At the r2SCAN ΔSCF on r2SCAN+rVV10 geometries level, a C atom (in C2H5S; bonded to 3 H and C) of the adsorbed product of the step OH* + EtSH → SEt* + H2O on α-cristobalite SiO₂(101) slab with single (Q3) silanols at a coverage of 4.9 nm⁻² (coverage = 0.61/nm2) (remark: not checked against measurements; the product may have lower forms) shows a C 1s BE shift referenced to C with 3 H and one C as bonded neighbours in ethanethiol vapour of -0.48 eV, an initial-state part of the C 1s shift (relative to C bonded to 3 H and C in gaseous EtSH) of 0.35 eV and a final-state (screening) part of the C 1s shift (relative to C bonded to 3 H and C in gaseous EtSH) of -0.83 eV.
According to r2SCAN ΔSCF on r2SCAN+rVV10 geometries, a C atom (bonded to 3 H and S) of intact adsorbed MeSH on amorphous HfO2 with 6.7 OH per nm² (coverage 0.84 per nm²) (remark: not checked against measurements; one small patch, and a learned potential made the glass) has a core-level C 1s binding-energy shift (relative to C bonded to 3 H and S in gaseous MeSH) of -1.21 eV, an initial-state part of the C 1s shift (relative to C bonded to 3 H and S in gaseous MeSH) of 0.25 eV and a final-state (screening) part of the C 1s shift (relative to C bonded to 3 H and S in gaseous MeSH) of -1.46 eV.
At the RPBE ΔSCF on r2SCAN+rVV10 geometries level, a C atom (in C6H18N3Si; bonded to 3 H and N; C-N 1.45 Å) of reacted SiH(NMe2)3 (split into C6H18N3Si (on Ru) and H (on Ru)) on clean Ru(0001) (coverage = 0.99/nm2) (remark: not checked against measurements; other products may be lower; the hole is probably overscreened in this small cell) shows a C 1s CLS (ref.: C bonded to 3 H and N in SiH(NMe2)3 gas, WF of adsorbate-free surface added) of -0.74 eV.
According to PBEsol ΔSCF on r2SCAN+rVV10 geometries, a C atom (bonded to 3 H and O) of intact adsorbed SiMe3(OMe) on Ir(111) surface with a 1/4 ML (2×2) oxygen overlayer in fcc hollow sites (coverage = 0.98/nm2) (remark: not checked against measurements; a bond of the surface opens) has a core-level C 1s binding-energy shift (relative to C bonded to 3 H and O in gaseous SiMe3(OMe), after adding the adsorbate-free surface's work function) of -0.87 eV.
According to PBEsol ΔSCF on r2SCAN+rVV10 geometries, a C atom (bonded to 3 H and Ga; one of 3 alike) of intact adsorbed GaMe3 on amorphous Al2O3 with 7.2 OH per nm² (coverage 0.90 per nm²) (remark: not checked against measurements; one small patch, and a learned potential made the glass; the surface is metastable, as it has a lower form; a bond of the surface opens) has an EB(C 1s) − EB(C 1s, C bonded to 3 H and Ga in gas-phase GaMe3) of -1.45 eV.
According to PBEsol ΔSCF on r2SCAN+rVV10 geometries, a C atom (in C2HF3O2; bonded to 2 O and C, and to Si of the surface) of reacted CF3COOH (inserted into a surface Si-Si bond) on dimerized Si(100) (2×1) with a monolayer of Cl, one on each dimer atom (coverage = 0.85/nm2) (remark: not checked against measurements; other products may be lower) has a ΔBE(C 1s) vs. C bonded to 2 O and C in CF₃COOH(g) of -3.23 eV.
According to r2SCAN ΔSCF on r2SCAN+rVV10 geometries, a C atom (in C3NiO3; bonded to O and Ni, and to Ni of the surface; one of 2 alike) of reacted Ni(CO)4 (split into C3NiO3 (on Al and Ni) and CO (on Ni)) on clean (110) surface of NiAl (coverage = 1.08/nm2) (remark: not checked against measurements; other products may be lower) has a carbon 1s binding energy plus the work function of the adsorbate-free surface, relative to the 1s binding energy of carbon bonded to oxygen and nickel in Ni(CO)₄ vapor of -3.38 eV, an initial-state part of the C 1s shift (relative to C bonded to O and Ni in gaseous Ni(CO)4, after adding the adsorbate-free surface's work function) of -0.02 eV and a final-state (screening) part of the C 1s shift (relative to C bonded to O and Ni in gaseous Ni(CO)4, after adding the adsorbate-free surface's work function) of -3.36 eV.
According to PBEsol ΔSCF on r2SCAN+rVV10 geometries, a C atom (bonded to 3 H and C) of intact adsorbed EtOH on clean Al(111) (coverage = 0.91/nm2) (remark: not checked against measurements; the hole is probably overscreened in this small cell) has a core-level C 1s binding-energy shift (relative to C bonded to 3 H and C in gaseous EtOH, after adding the adsorbate-free surface's work function) of -0.69 eV.
At the HSE06 ΔSCF on r2SCAN geometries level, a Ge_{Si}-C_{N} pair in β-silicon nitride [P6₃/m, no. 176] (charge -1, on the N site with 3 Si at 1.73 to 1.74 Å, atom: C with 2 Si at 1.73 Å and 1 Ge at 1.80 Å, part of the defect) (remark: such values missed their lab check) shows a C 1s core-level shift with respect to C_Si in the 0 charge state of -8.91 eV.
According to PBEsol ΔSCF on r2SCAN+rVV10 geometries, a C atom (in C6H5CoO; bonded to H, 2 C and Co; one of 5 alike) of the adsorbed product of the step CoCp(CO)2 → Co(C5H5)(CO)* + CO* on clean Mo(110) (coverage = 0.89/nm2) (remark: not checked against measurements; the product may have lower forms) has a core-level C 1s binding-energy shift (relative to C bonded to H, 2 C and Co in gaseous CoCp(CO)2, after adding the adsorbate-free surface's work function) of -1.43 eV.
At the r2SCAN ΔSCF on r2SCAN+rVV10 geometries level, a C atom (bonded to 2 H, C and Ru; one of 2 alike) of intact adsorbed tricarbonyl(2,3-dimethylbutadiene)ruthenium on clean (100) surface of TiN (coverage = 0.86/nm2) (remark: not checked against measurements; the hole is probably overscreened in this small cell; a charge-transfer final state, so the main line may lie higher) shows a core-level C 1s binding-energy shift (relative to C bonded to 2 H, C and Ru in gaseous Ru(dmbd)(CO)3, after adding the adsorbate-free surface's work function) of -2.71 eV and a final-state (screening) part of the C 1s shift (relative to C bonded to 2 H, C and Ru in gaseous Ru(dmbd)(CO)3, after adding the adsorbate-free surface's work function) of -1.79 eV.